Computed values

Task: estimate the ωB97M-V//ωB97X-D3(BJ) result for the gas-phase dissociation MgEt(OH)⁻ → MgEt + OH⁻ (remark: not checked against measurements).
Answer: energy change on dissociation at 0 K 3.12 eV

Q: What does ωB97M-V/SMD//B3LYP-D4 give for the first intermediate in the aqueous cleavage of the Si-O bond of SiF2-O in the ring SiF2O(SiH2O)4 (a cluster model of SiO2) by water (helped by H3PO4) (3 further explicit waters, etchant at 1 mol/L, associative path; at this point: adduct)?
A: The Wiberg bond index of the Si–O bond to the leaving group is 0.62, the IAO charge on the central Si atom is 1.94 e and the IAO charge q(O) of the leaving atom is -0.99 e.

Q: What does r²SCAN+rVV10 give for the reaction Si-O + HF → Si-F + H-O of one molecule with one Si-O bond in densified non-crystalline SiO2 (after reaction at a typical 1.63 Å bond between the Si under attack (4 O neighbors) and the leaving O (2 Si neighbors, bond angle 148°)) (remark: the glass is a bond-switching model)?
A: The distance between the attacked Si and the leaving O is 2.73 angstrom, the Si–F_mol distance at the attacked Si is 1.60 angstrom, the distance between the F of the molecule and the transferred H is 2.32 angstrom and the distance between the leaving-group oxygen and the transferring hydrogen is 0.98 angstrom.

Q: What does r2SCAN meta-GGA give for hexagonal carborundum (SiC) (space group P63mc) (4H, equibiaxial tensile strain in the (0001) plane, out-of-plane stress relaxed)?
A: The volume strain εV at 12% in-plane biaxial strain is 23.5 %, the volume strain εV at 14% in-plane biaxial strain is 27.8 %, the volume strain εV at 16% in-plane biaxial strain is 32.1 %, the volume strain εV at 18% in-plane biaxial strain is 36.5 %, the volume strain εV at 20% in-plane biaxial strain is 41.0 % and the volume strain εV at 22% in-plane biaxial strain is 45.6 %.

Task: estimate the r2SCAN meta-GGA result for ferroelectric orthorhombic (Pca2_1) HfO2 with 3.12% uncompensated oxygen vacancies (per O site) (cell and ions relaxed to zero stress, Hf32O62 cell, single-domain state, 1 along the long axis, 3 along P measured from the fluorite phase) (remark: not checked against measurements).
Answer: C11 386 GPa, C22 402 GPa, C33 381 GPa, C23 127 GPa, C13 110 GPa and C12 148 GPa

Task: estimate the r²SCAN + Boltzmann transport with a constant mean free path result for tetragonal HfGeTe (space group P4/nmm) (r2SCAN-relaxed structure) (remark: not checked against measurements).
Answer: transverse Lorentz-force magnetoresistance Δρ/ρ (mean over three axes, B × MFP = 100 T nm) 3.5 %, transverse Lorentz-force magnetoresistance Δρ/ρ (mean over three axes, B × MFP = 1000 T nm) 110 %, orbital Δρ/ρ (B ∥ I, three-axis average, Bℓ = 100 T nm) 3.1 % and orbital Δρ/ρ (B ∥ I, three-axis average, Bℓ = 1000 T nm) 60 %

Q: What does optB88-vdW//rev-vdW-DF2 give for N2H4* → 2 NH2* on (CH3)3CN-precovered Mo(110) (1.7 (CH3)3CN/nm²) (periodic surface cell of 1.75 square nanometres) (remark: the same calculation in rev-vdW-DF2 missed its lab check on clean surfaces' barriers)?
A: The reaction barrier measured from the adsorbed reactant is 0.19 eV and the reverse barrier height, Eb,rev, from products at infinite separation on the surface is 3.00 eV.

Q: What does PBE0-D3(BJ)//ωB97X-D3(BJ) give for the Cl-loss channel forming CFClBr⁻ in DEA to gaseous CFCl2Br (remark: not checked against measurements)?
A: The thermodynamic threshold (T = 0 K) is 1.07 eV.

Task: estimate the GGA-PBEsol result for α-PbO2-type TiO2 with 1 Be for Ti and 2 Ta for Ti in 8 formula units (lowest arrangement found, stress-free) (remark: the same calculation in r2SCAN+rVV10 missed its lab check; the rutile cell is partly reconstructed; the α-PbO2-type cell is partly reconstructed; these methods wrongly put other TiO2 phases below rutile; the α-PbO2-type cell's phonons weren't tested).
Answer: relative energy (rutile = 0) 7.6 meV per formula unit

Task: estimate the r²SCAN ΔSCF on r²SCAN+rVV10 geometries result for an O atom (bonded to H and O) of intact adsorbed H2O2 on bare Ir(111) (coverage 0.98 per nm²) (remark: not checked against measurements; at best metastable, as a reacted form is lower).
Answer: O 1s core-level shift relative to O bonded to H and O in gas-phase H2O2 (adsorbate-free surface's work function added) -3.61 eV, initial-state part of the O 1s shift (relative to O bonded to H and O in gaseous H2O2, after adding the adsorbate-free surface's work function) 1.08 eV and final-state (screening) part of the O 1s shift (relative to O bonded to H and O in gaseous H2O2, after adding the adsorbate-free surface's work function) -4.69 eV

Q: What does rev-vdW-DF2//r²SCAN+rVV10 give for bis(ethylcyclopentadienyl)ruthenium adsorbed on a full inhibitor layer of 1-hexyne (bound by BuCCH → C6H9* + ½ H2; 6.1 per nm²), less one molecule per cell, on bare Cu(111) (1.48 nm² cell) (remark: not checked against measurements)?
A: The molecular adsorption energy (negative if bound) is -0.63 eV.

Task: estimate the harmonic transition-state theory on RPBE//rev-vdW-DF2 result for the reaction SiCl3F* → SiCl3* + F* on Si-terminated IrSi(011) (axes b < a < c) (remark: the path may rise further; only an estimate, as no saddle converged; further bonds break past the saddle; the reactant is unbound in this method, so this means little).
Answer: log10(kf/s⁻¹) at 200 °C 1.2, log10(kf/s⁻¹) at 300 °C 3.1 and log10(kf/s⁻¹) at 400 °C 4.5

Q: What does scalar-relativistic r²SCAN give for an isolated pair of neutral Ag and Te atoms (lowest electronic state found, classical scattering by the repulsive part of the potential, Te striking Ag at rest, by laboratory energy) (remark: not checked against measurements)?
A: The stopping cross section due to elastic nuclear collisions at 218 eV is 582 eV Å², the stopping cross section due to elastic nuclear collisions at 655 eV is 1160 eV Å², the stopping cross section due to elastic nuclear collisions at 2183 eV is 2180 eV Å² and the stopping cross section due to elastic nuclear collisions at 6549 eV is 3550 eV Å².

Task: estimate the LAK on r²SCAN geometries result for β-Ga2O3 (C2/m) with H on 1.67% of the O sites (9.5×10²⁰ cm⁻³) (periodic array of neutral dopants, site beside 3 Ga (1 of them tetrahedral), at the undoped r2SCAN lattice, site symmetry m, no spin-orbit coupling) (remark: the same calculation in HSE06 missed its lab check; another form is close in energy, and other methods may prefer it; the Fermi level is uncertain).
Answer: Fermi energy measured from the top of the valence band 4.213 eV and blue shift of the absorption edge 0.971 eV

Task: estimate the HISS result for an In-on-As antisite (In_As) in CuAu-type In0.5Ga0.5As (total magnetization (μB): 1 for q = +1, 0 for q = 0) (remark: this method missed its lab check).
Answer: E(+/0) - E_VBM 0.30 eV and E_CBM - E(+/0) 0.65 eV

Q: What does DFT-LDA give for the polar Pca2₁ phase of HfO2 with 3.12 cat.% Ba and compensating vacancies on 1.56% of O sites ((111) film with εxx = εyy = -1% in the film plane, one quasirandom Hf31BaO63 supercell, monodomain, index 1 for the long axis, index 3 for the polarization direction relative to fluorite) (remark: not checked against measurements)?
A: The C11 is 428 GPa, the C22 is 383 GPa, the C33 is 373 GPa, the C23 is 129 GPa, the C13 is 137 GPa and the C12 is 171 GPa.

Q: What does HSE06 on r²SCAN geometries give for an O atom (bonded to 1 Ga and 3 Zn at 1.95 to 2.07 Å) in amorphous indium gallium zinc oxide with an atomic ratio of In:Ga:Zn = 1:1:2 (defect-free, melt-quenched sample 2) (remark: such values missed their lab check; a learned potential made the glass; the sign means little, as η is near 1)?
A: The electric quadrupole coupling constant C_Q of the O-17 nucleus is 2.01 MHz.

Q: What does B2GP-PLYP-D3(BJ)//ωB97X-D3(BJ) give for the gas-phase dissociative electron attachment e⁻ + Ti(NCO)(OMe)3 → Ti(OMe)3 + NCO⁻ (remark: not checked against measurements)?
A: The thermodynamic threshold (T = 0 K) is 1.03 eV.

Task: estimate the r2SCAN meta-GGA result for the (111) twin boundary in C54 TiSi2 (with a the shortest axis and c the longest).
Answer: minimum Si-Si internuclear distance 2.41 angstrom, closest Si-Ti approach 2.53 angstrom and minimum Ti-Ti internuclear distance 2.93 angstrom

Q: What does HSE06 hybrid DFT give for an O atom (bonded to 1 H at 0.96 Å and 1 Si at 1.61 Å with an angle of 120°; 5.4 Å into the amorphous SiO2 from the interface) in a stack of SiO2 on Si(001) under 1.5% biaxial compression (remark: one small model of the interface)?
A: The q_IAO(O) in the ground state is -0.86 e.

Q: What does r²SCAN+rVV10 give for monoclinic (P21/c) ZrO2 with Al on 12.5% of the cation sites and compensating vacancies on 3.12% of the O sites, with the dopants filling adjacent cation planes in turn, normal to the polar phase's a axis (σ = 0, Zr28Al4O62 supercell)?
A: The lattice angle β is 99.5 deg and the volume per cation is 34.15 Å^3.

Task: estimate the r2SCAN meta-GGA result for wurtzite Zn0.67Mg0.33O with Li on 4.17% of the cation sites and compensating vacancies on 2.08% of the O sites (fully relaxed, single Zn30Mg16Li2O47 SQS) (remark: not checked against measurements).
Answer: a 3.255 angstrom and c 5.163 angstrom

Q: What does PBEsol ΔSCF on r²SCAN+rVV10 geometries give for a Si atom (in CH3Si; bonded to C, and to 2 Ru and Al of the surface) of reacted SiMeCl3 (split into CH3Si (on Al and Ru) and 3 × Cl (on Al and Ru)) on bare, unpassivated (110) RuAl (θ = 1.00 nm⁻²) (remark: not checked against measurements; other products may be lower)?
A: The core-level Si 2p3/2 binding-energy shift (relative to Si bonded to C and 3 Cl in gaseous SiMeCl3, after adding the adsorbate-free surface's work function) is -4.61 eV.

Task: estimate the DFT-LDA result for TiO2:Al,Ta (rutile, 1 Al_Ti + 1 Ta_Ti in 8 f.u.) (most stable configuration found, (101)-oriented film pseudomorphic on IrO2, P1 symmetry, axes of the ideal rutile cell) (remark: not checked against measurements; for one orientation of the dopants; undoped rutile TiO2 comes out much too soft; includes local shifts around the defects).
Answer: mean Ti polar displacement ⟨ua⟩ 0.016 angstrom, mean Ti polar displacement along the b axis 0.015 angstrom, mean polar off-centring of titanium along the c axis 0.033 angstrom and formal-charge ionic polarization 6.7 μC/cm2

Q: What does r²SCAN+rVV10 give for monoclinic (P21/c) ZrO2 with Mg on 3.12% of the cation sites and W on 3.12% of the cation sites (stress-free, one quasi-random Zr30MgWO64 cell)?
A: The mass density is 5.915 g/cm^3 and the effective IR-active phonon frequency is 345 1/cm.

Q: What does r2SCAN meta-GGA give for an H atom (neighbours Ga at 1.53 Å (which has 3 O); nearest O at 2.43 and 2.61 Å) at interstitial H (charge -1; as H on metal; nearest metals Ga at 1.5 Å, Ga at 2.5 Å, In at 2.5 Å, Ga at 3.0 Å and Ga at 3.2 Å) in indium gallium oxide (amorphous, 1 In per 5 Ga) (remark: such values missed their lab check, which had only other elements; a learned potential made the glass; usually not the lowest form at this charge; includes a lasting rearrangement of the glass)?
A: The ²H quadrupolar coupling constant (C_Q) is 0.085 MHz and the EFG asymmetry parameter η is 0.05.

Q: What does harmonic transition-state theory on RPBE//rev-vdW-DF2 give for SiFCH3* → CH3* + SiF* on Si-terminated Mo3Si(110)?
A: The log10(kf/s⁻¹) at 200 °C is 1.1, the log10(kf/s⁻¹) at 300 °C is 3.1, the log10(kf/s⁻¹) at 400 °C is 4.5 and the base-10 logarithm of the per-site reverse rate constant in s⁻¹ at 300 °C and unit coverages is 4.1.

Q: What does r²SCAN-D4//ωB97X-D3(BJ) give for gaseous Mo(PhEt)(CO)2 (name: dicarbonyl(ethylbenzene)molybdenum)?
A: The E(triplet) − E(singlet) is 0.35 eV.

Task: estimate the r²SCAN-D4//ωB97M-V result for the gas-phase reaction Al(Me-amd)(CH3)2 → AlH(CH3)2 + CH3NC(CH3)NCH2 (Me-amd: N,N'-dimethylacetamidinate) (remark: the same calculation in ωB97M-V missed its lab check on main-group barriers; the saddle lies below the separated products; a bond opens before this saddle, over an unknown barrier).
Answer: activation enthalpy at 298 K (one step) 188.6 kJ mol⁻¹

Task: estimate the GGA-PBEsol result for orthorhombic In4Rh2Sc5 (space group Pbam) (after r2SCAN structural relaxation, unit cell with c < a < b).
Answer: G/A (ballistic) across (001) 0.410 ×10¹⁵ S/m², G/A (ballistic) across (100) 0.247 ×10¹⁵ S/m², G/A (ballistic) across (010) 0.235 ×10¹⁵ S/m², G/A (ballistic) across (110) 0.247 ×10¹⁵ S/m², G/A (ballistic) across (101) 0.411 ×10¹⁵ S/m² and G/A (ballistic) across (011) 0.410 ×10¹⁵ S/m²

Task: estimate the HSE06 hybrid DFT result for a Ga-site vacancy (V_Ga) in zinc-blende gallium monophosphide (charge -1, spin 1, about C3v symmetry, nucleus: P with 3 Ga at 2.34 to 2.36 Å, with the most spin, mean of 3 alike) (remark: the isotropic part lacks core polarization).
Answer: weakest principal phosphorus-31 hyperfine coupling 169 MHz, ³¹P principal hyperfine coupling constant (intermediate in magnitude) 172 MHz and ³¹P principal hyperfine coupling constant (largest in magnitude) 400 MHz

Task: estimate the scalar-relativistic r²SCAN result for a pair of neutral Al and Se atoms in vacuum (in the lowest electronic state located).
Answer: HOMO level at 0.5 Å separation -1.42 eV, HOMO level at 0.7 Å separation -2.28 eV, HOMO level at 0.8 Å separation -2.77 eV, HOMO level at 0.9 Å separation -3.06 eV, HOMO level at 1 Å separation -3.33 eV and HOMO level at 1.1 Å separation -3.67 eV